Cu3AsSe4 in No. 215, uniaxially strained by -1% along [001]; vdW-DF-C09; cell volume per atom 22 A^3/atom
Y2WMoGe2C in No. 8, uniaxially strained by -1.5% along [001]; r²SCAN; cell volume per atom 18 A^3/atom
TaCrNi6 in No. 25; PET-OMat-S (machine-learned potential); formation enthalpy -0.2 eV/atom
CsK2RhO2 in I4/mmm, +3% biaxial strain in the (001) plane; r²SCAN; magnetization M 0.3 μB/atom
Ni6ZnIn in P-6m2; v2-sregTM; D(E) averaged from about 0.2 eV below to about 0.2 eV above E_F 0.916 states/eV per atom; spin polarization near the Fermi level -62.12 %; maximum local spin moment 0.385 μ_B
LaRuIrAsP in Imm2; r2SCAN+SOC; cell volume per atom 19 A^3/atom
InB3N2As2 in No. 8, P = 3 GPa; OFR2; calculated E_g 0.0 eV
Hg4PbTe5 in No. 166; r2SCAN+SOC (remark: doubtful: it includes the strain energy of another functional's geometry); formation enthalpy -0.1 eV/atom